We ran r2SCAN on r2SCAN+rVV10 geometries on one triplet O2 molecule in amorphous MgAl2O4 (at one cell's bottleneck, in a ring of 3 Al, 2 Mg and 5 O atoms, centred 1.61 Å from the nearest atom of the undisturbed glass, closest contact O to O 2.21 Å) (remark: not checked against measurements; a learned potential made the glass; bonds of the glass change; the search can miss sites where the gas takes an electron or reacts; for the intact gas, which may also react with the glass; the gas is partly an ion, which semilocal DFT favours; a lower path may be missing) and found that its barrier to permeation (highest point of the easiest path through the glass, relative to the free gas) is 3.48 eV and its barrier to diffusion (highest point of the easiest path through the glass, relative to the lowest site) is 2.83 eV.
We ran PBE0-D3(BJ) on r2SCAN+rVV10 geometries on one triplet O2 molecule in a-Al$_3$O$_3$N (in the limiting constriction of one cell, whose centre lies 1.08 Å from the nearest atom of the undistorted network, shortest contact 2.01 Å for O···Al) (remark: not checked against measurements; a learned potential made the glass; bonds of the glass change; the search can miss sites where the gas takes an electron or reacts; for the intact gas, which may also react with the glass; the gas is partly an ion, which semilocal DFT favours; some of the gas's spin passes to the glass; the barrier is only a lower bound for its path) and found that its barrier to permeation (highest point of the easiest path through the glass, relative to the free gas) is 4.07 eV and its barrier to diffusion (highest point of the easiest path through the glass, relative to the lowest site) is 1.84 eV.
We ran rev-vdW-DF2 on r2SCAN+rVV10 geometries on one H2 molecule in amorphous As2Se3 (at one cell's bottleneck, centred 1.52 Å from the nearest atom of the undisturbed glass, closest contact H to Se 2.63 Å) (remark: not checked against measurements; a learned potential made the glass) and found that its barrier to permeation (highest point of the easiest path through the glass, relative to the free gas) is 0.29 eV and its barrier to diffusion (highest point of the easiest path through the glass, relative to the lowest site) is 0.38 eV.
We ran r2SCAN on r2SCAN+rVV10 geometries on one Ne atom in a-ZnSnO$_3$ (in the limiting constriction of one cell, whose centre lies 1.04 Å from the nearest atom of the undistorted network, shortest contact 2.11 Å for Ne···Zn) (remark: not checked against measurements; a learned potential made the glass; bonds of the glass change; the gas only turns or shifts at the saddle) and found that its barrier to permeation (highest point of the easiest path through the glass, relative to the free gas) is 2.12 eV and its barrier to diffusion (highest point of the easiest path through the glass, relative to the lowest site) is 1.51 eV.
When one Ar atom in a-Hf$_2$Si$_2$O$_5$N$_2$ is calculated with PBE0-D3(BJ) on r2SCAN+rVV10 geometries (remark: not checked against measurements; a learned potential made the glass; in some cells what the saddle joins is unconfirmed, or the top is approximate, as no saddle converged), the barrier to permeation (highest point of the easiest path through the glass, relative to the free gas, median over 5 cells) is 3.51 eV.
When one NO molecule in SiO$_2$ (amorphous, Si:OH = 6:1, model formula Si$_{36}$O$_{75}$H$_6$) (at one cell's bottleneck, in a ring of 7 Si and 7 O atoms, centred 2.02 Å from the nearest atom of the undisturbed glass, closest contact O to H 2.38 Å) is calculated with r2SCAN+rVV10 (remark: not checked against measurements; the glass is a bond-switching model; the search can miss sites where the gas takes an electron or reacts; the top is approximate, as no saddle converged), the barrier to permeation (highest point of the easiest path through the glass, relative to the free gas) is 0.76 eV, the barrier to diffusion (highest point of the easiest path through the glass, relative to the lowest site) is 1.13 eV and the zero-point correction to the barrier to permeation is 0.05 eV.
We ran rev-vdW-DF2 on r2SCAN+rVV10 geometries on one Kr atom in a-HfAl$_2$O$_5$ (at one cell's bottleneck, in a ring of 1 Al, 4 Hf and 5 O atoms, centred 1.61 Å from the nearest atom of the undisturbed glass, closest contact Kr to Al 2.43 Å) (remark: not checked against measurements; a learned potential made the glass; bonds of the glass change; a lower path may be missing) and found that its barrier to permeation (highest point of the easiest path through the glass, relative to the free gas) is 7.36 eV and its barrier to diffusion (highest point of the easiest path through the glass, relative to the lowest site) is 5.42 eV.
When one H2 molecule in a-Y$_2$O$_3$ (at one cell's bottleneck, in a ring of 5 Y and 5 O atoms, centred 1.3 Å from the nearest atom of the undisturbed glass, closest contact H to O 1.81 Å) is calculated with rev-vdW-DF2 on r2SCAN+rVV10 geometries (remark: not checked against measurements; a learned potential made the glass; bonds of the glass change; for the intact gas, which may also react with the glass), the barrier to permeation (highest point of the easiest path through the glass, relative to the free gas) is 1.59 eV and the barrier to diffusion (highest point of the easiest path through the glass, relative to the lowest site) is 1.59 eV.
We ran r2SCAN on r2SCAN+rVV10 geometries on one N2 molecule in amorphous GeO2 (at one cell's bottleneck, in a ring of 7 Ge and 7 O atoms, centred 2.38 Å from the nearest atom of the undisturbed glass, closest contact N to O 2.70 Å) (remark: not checked against measurements; a learned potential made the glass) and found that its barrier to permeation (highest point of the easiest path through the glass, relative to the free gas) is 0.69 eV and its barrier to diffusion (highest point of the easiest path through the glass, relative to the lowest site) is 0.76 eV.
When one He atom in amorphous Si$_{52}$N$_{56}$H$_{16}$ (a model of Si-rich SiN:H at 13 at.% H concentration) (at one cell's bottleneck, in a ring of 5 Si and 5 N atoms, centred 1.08 Å from the nearest atom of the undisturbed glass, closest contact He to H 1.72 Å) is calculated with rev-vdW-DF2 on r2SCAN+rVV10 geometries (remark: not checked against measurements; the glass is a bond-switching model), the barrier to permeation (highest point of the easiest path through the glass, relative to the free gas) is 1.70 eV and the barrier to diffusion (highest point of the easiest path through the glass, relative to the lowest site) is 1.70 eV.
When one Ar atom in a-Na$_2$Si$_2$O$_5$ (at one cell's bottleneck, in a ring of 2 Na, 5 Si and 7 O atoms, centred 1.3 Å from the nearest atom of the undisturbed glass, closest contact Ar to O 2.60 Å) is calculated with r2SCAN on r2SCAN+rVV10 geometries (remark: not checked against measurements; a learned potential made the glass; bonds of the glass change), the barrier to permeation (highest point of the easiest path through the glass, relative to the free gas) is 1.68 eV and the barrier to diffusion (highest point of the easiest path through the glass, relative to the lowest site) is 1.37 eV.
We ran r2SCAN on r2SCAN+rVV10 geometries on one CO2 molecule in a-GeSe$_2$ (in the limiting constriction of one cell, whose centre lies 1.75 Å from the nearest atom of the undistorted network, shortest contact 2.99 Å for C···Se) (remark: not checked against measurements; a learned potential made the glass; counted from a lower form of the glass) and found that its barrier to permeation (highest point of the easiest path through the glass, relative to the free gas) is 1.18 eV and its barrier to diffusion (highest point of the easiest path through the glass, relative to the lowest site) is 1.33 eV.